Q: What does scalar-relativistic r2SCAN give for an isolated neutral Lu–Hg atom pair (lowest-energy electronic solution found, classical scattering integral over the repulsive part of the pair potential, Hg impact on Lu at rest, energy as E_lab) (remark: not checked against measurements)?
A: The S_n(E = 215 eV) is 597 eV Å², the S_n(E = 644 eV) is 1170 eV Å², the S_n(E = 2146 eV) is 2340 eV Å² and the S_n(E = 6439 eV) is 4140 eV Å².